DFT-r2SCAN predicts that ZrScEuLaO6 (P2_1) (remark: the magnetic order is undecided) has a magnetization M of 0.7 μB/atom.

the RPA on formation and cohesion (on PBEsol's orbitals) gives Heusler AlZrPd2 a cohesive energy in the random-phase approximation of 4.91 eV atom⁻¹.